{"compound": "a free-standing (-111) film of 6 cation layers cut from monoclinic (P21/c) ZrO2", "system": "bare, doped with 1 N for O and 1 F for O per 44 Å² cell, dopants in the outermost cation layer", "method": "PBEsol on r2SCAN+rVV10 geometries", "remark": "not checked against measurements", "solution energy (taking up HF and NH3 and giving off H2O) [eV per N]": 0.852, "change on doping in the vacuum-level step (face near the dopants minus far face) [eV]": -0.28}
{"compound": "unsupported (101) nanosheet comprising 6 cationic layers of t-Hf0.5Zr0.5O2 (P42/nmc)", "system": "indexed on a 3.6 × 3.6 × 5.2 Å cell, Hf and Zr in alternate planes, with 2 H2O taken up on each face, doped with 2 N for O and 1 O vacancy per 45 Å² cell, dopants in the middle layers", "method": "PBEsol on r2SCAN+rVV10 geometries", "remark": "not checked against measurements", "solution energy (taking up NH3 and giving off H2O) [eV per N]": 2.402}